| compound | symmetry | system | functional | result |
|---|---|---|---|---|
| P<sub>3</sub>V<sub>4</sub> | Cmcm, No. 63 | - | r2SCAN | formation energy per atom -0.94 eV per atom |
| CdK<sub>2</sub>Np<sub>3</sub>O<sub>12</sub> | P-1, No. 2 | 237Np Mössbauer effect | r2SCAN | ⟨δ⟩ relative to NpAl<sub>2</sub> -72 mm/s |
| Cs<sub>2</sub>S<sub>2</sub>SeSn | C2/m, No. 12 | - | HSE06 | calculated band gap E<sub>g</sub> 3.10 eV |
| InNp<sub>2</sub>Pt<sub>2</sub> | P4/mbm, No. 127 | - | r2SCAN | average Bader charge of Np 1.48 e; average Bader charge of Pt -1.42 e; average Bader charge of In -0.11 e |